Formula & System & Method & Remark & Shift of the vacuum level from the unmodified surface, relative to the potential deep in the slab [eV] \\
\hline
fluorine-modified amorphous HfO$_{2}$ (bare starting surface, 7.5 substitutions/nm², each replacing one O with 2 F) & simulation cell with a 1.20 nm² cross-section parallel to the surface & RPBE//r2SCAN+rVV10 & a rebuilt layer, which a real surface needn't reach; one patch of a glass that a learned potential made; the slab may be too thin & 1.57 \\
Si(100)(2×1)-Cl (one Cl atop each dimer atom) with 0.8 F per nm² substituted for Cl & simulation cell with a 1.18 nm² cross-section parallel to the surface & HSE06//r2SCAN+rVV10 & r2SCAN+rVV10 missed its lab check on level shifts & 0.06 \\